Computed values

When Sc incorporated on the Zr sublattice in Zr2InN MAX phase (sublattice concentration 1/16) is calculated with DFT-r2SCAN, the lattice constant a is 3.295 Å, the c is 14.86 Å, the average distance from the dopant site to its 3 nearest neighbors is 2.238 Å and the per-atom volume change ΔV/V_0 is -0.072 %.
We ran DFT-r2SCAN on In incorporated on the Pd sublattice (site 3 of 3) in YPd6Cu6 (C2/m, monoclinic) (sublattice concentration 1/12) and found that its lattice constant a is 9.884 Å, its length of lattice vector b is 8.819 Å, its c is 4.981 Å, its average distance from the dopant site to its 14 nearest neighbors is 2.885 Å and its per-atom volume change ΔV/V_0 is 1.560 %.
We ran DFT-r2SCAN on Ge substituting for C in Sc2C (P-3m1) (11.1% Ge) and found that its lattice constant a is 3.384 Å, its c is 5.700 Å, its average distance from the dopant site to its 6 nearest neighbors is 2.558 Å and its per-atom volume change ΔV/V_0 is 4.464 %.
When S substituting for O in LuSb2O4Cl (P4/mmm) (1 in 16) is calculated with DFT-r2SCAN (remark: doubtful: the cells may differ in a second way, such as a distortion that only some of them made, so their differences needn't come from the stated change), the lattice constant a is 3.900 Å, the c is 8.977 Å, the average distance from the dopant site to its 4 nearest neighbors is 2.651 Å and the per-atom volume change ΔV/V_0 is 11.15 %.
When Zn incorporated on the Sn sublattice (site 3 of 3) in Mg6Sn5Bi (C2/m, monoclinic) (sublattice concentration 1/10) is calculated with DFT-r2SCAN, the lattice constant a is 9.702 Å, the length of lattice vector b is 14.17 Å, the c is 4.679 Å, the average distance from the dopant site to its 12 nearest neighbors is 3.154 Å and the per-atom volume change ΔV/V_0 is -2.110 %.
When N substituting for O (site 3 of 3) in MgLa2HfO6 (P21/c) (4.17% N) is calculated with DFT-HSE06, the lattice constant a is 5.648 Å, the length of lattice vector b is 5.763 Å, the c is 9.862 Å, the average distance from the dopant site to its 4 nearest neighbors is 2.333 Å and the per-atom volume change ΔV/V_0 is 0.567 %.
We ran DFT-r2SCAN on Fe3O4 (I4_1/amd, tetragonal) and found that its lattice constant a is 5.976 Å and its c is 8.449 Å.
When Cl incorporated on the C sublattice in MAX-phase Ti2GaC (sublattice concentration 1/8) is calculated with DFT-r2SCAN, the lattice constant a is 3.098 Å, the c is 13.35 Å, the average distance from the dopant site to its 6 nearest neighbors is 2.286 Å and the per-atom volume change ΔV/V_0 is 1.903 %.
We ran DFT-PBEsol on Al5NP3As (Imm2, orthorhombic) and found that its lattice constant a is 3.762 Å, its length of lattice vector b is 3.767 Å, its c is 25.84 Å, its crystal density is 2.873 g/cm^3, its ⟨d_NN⟩ is 2.256 Å and its shortest interatomic distance d_min is 2.031 Å.
We ran DFT-r2SCAN on CoPS (Pmn21) and found that its lattice constant a is 3.373 Å, its length of lattice vector b is 4.439 Å, its c is 5.390 Å, its crystal density is 5.019 g/cm^3, its ⟨d_NN⟩ is 2.190 Å and its shortest interatomic distance d_min is 2.176 Å. Experimentally, CoPS (pyrite-type derivative, tetragonal) has a density of 5.08 g/cm³ (298 K, X-ray density).
When C substituting for N (next to 4 In and 2 Sc) in Sc3In2AlN6 (P2/m) (8.33% C) is calculated with DFT-r2SCAN, the lattice constant a is 5.530 Å, the length of lattice vector b is 3.163 Å, the c is 7.837 Å, the average distance from the dopant site to its 6 nearest neighbors is 2.298 Å and the per-atom volume change ΔV/V_0 is 1.031 %.
When LaMnIn5 (P4/mmm, tetragonal) is calculated with DFT-PBEsol, the lattice constant a is 4.677 Å and the c is 7.628 Å.
We ran DFT-r2SCAN on Lu incorporated on the La sublattice (4-fold site) in La3O4At (P4/mmm, tetragonal) (sublattice concentration 1/12) and found that its lattice constant a is 4.139 Å, its c is 9.879 Å, its average distance from the dopant site to its 4 nearest neighbors is 2.158 Å and its per-atom volume change ΔV/V_0 is -1.389 %.
When Mg5Pt6Al (Immm, orthorhombic) is calculated with DFT-r2SCAN, the lattice constant a is 4.176 Å, the length of lattice vector b is 6.980 Å and the c is 12.52 Å.
When P incorporated on the S sublattice in BaIn2S2Se2 (Cccm, orthorhombic) (sublattice concentration 1/8) is calculated with DFT-HSE06, the lattice constant a is 6.729 Å, the length of lattice vector b is 11.35 Å, the c is 11.20 Å, the average distance from the dopant site to its 2 nearest neighbors is 2.545 Å and the per-atom volume change ΔV/V_0 is 0.296 %.
When Ag substituting for Cu in Mg2CuGaS4 (I-42m) (1 in 5) is calculated with DFT-r2SCAN, the lattice constant a is 5.534 Å, the c is 10.91 Å, the average distance from the dopant site to its 4 nearest neighbors is 2.548 Å and the per-atom volume change ΔV/V_0 is 1.447 %.
We ran DFT-r2SCAN on Ta incorporated on the Y sublattice in B2 YIn (Pm-3m, cubic) (sublattice concentration 1/16) and found that its lattice constant a is 3.728 Å, its average distance from the dopant site to its 8 nearest neighbors is 3.140 Å and its per-atom volume change ΔV/V_0 is -2.039 %.
When Pt substituting for Pd in delafossite PdCoO2 (R-3m) (14.3% Pt) is calculated with DFT-r2SCAN, the lattice constant a is 2.825 Å, the c is 17.76 Å, the average distance from the dopant site to its 2 nearest neighbors is 1.992 Å and the per-atom volume change ΔV/V_0 is 0.041 %.
We ran DFT-r2SCAN on Zn incorporated on the Cd sublattice in ilmenite CdSnO3 (sublattice concentration 1/8) and found that its lattice constant a is 5.472 Å, its c is 14.95 Å, its average distance from the dopant site to its 6 nearest neighbors is 2.265 Å and its per-atom volume change ΔV/V_0 is -1.448 %.
We ran DFT-HSE06 on As incorporated on the S sublattice in RaS2 (C2/c, monoclinic) (sublattice concentration 1/16) and found that its lattice constant a is 9.566 Å, its length of lattice vector b is 4.922 Å, its c is 9.332 Å, its average distance from the dopant site to its nearest neighbor is 2.218 Å and its per-atom volume change ΔV/V_0 is 1.164 %.
When Ru substituting for Co (next to 2 Co and 10 Cu) in Co2PtCu5 (Cmmm) (1 in 8) is calculated with DFT-r2SCAN, the lattice constant a is 5.132 Å, the length of lattice vector b is 7.336 Å, the c is 5.151 Å, the average distance from the dopant site to its 12 nearest neighbors is 2.590 Å and the per-atom volume change ΔV/V_0 is 0.536 %.
When S substituting for O (5-fold site) in Mg6ZrO8 (Fm-3m) (1 in 32) is calculated with DFT-HSE06, the lattice constant a is 8.638 Å, the average distance from the dopant site to its 5 nearest neighbors is 2.427 Å and the per-atom volume change ΔV/V_0 is 2.285 %.
We ran DFT-r2SCAN on Pd2NiTe6 (P-31m, trigonal) and found that its lattice constant a is 6.937 Å and its c is 5.310 Å.
We ran DFT-r2SCAN on Cr incorporated on the Fe sublattice in PdFeCl4 (I-4, tetragonal) (sublattice concentration 1/4) (remark: doubtful) and found that its lattice constant a is 7.040 Å, its c is 6.343 Å, its average distance from the dopant site to its 4 nearest neighbors is 2.245 Å and its per-atom volume change ΔV/V_0 is 0.738 %.